Calculated properties

crystal, space group, case, method, electronic DOS in a window of about ±0.4 eV centered on the Fermi energy [states/eV per atom]
LiCu₂P₂, I4/mmm, "neutral Cu-on-Li antisite, 25-atom supercell", vdW-DF-C09, 0.194
Ag₂Al₃, P3̄m1, -, GGA-PBE, 0.327